- Mg segregant at the Σ11 (332)[1-10] STGB in fcc Al, solute on the Al site 3.8 Å away from the interface plane, boundary area of 1.12 nm² per solute atom: DFT (r2SCAN) (remark: this method missed its lab check) segregation energy relative to a substitutional site in bulk Al (negative = favorable segregation) 0.02 eV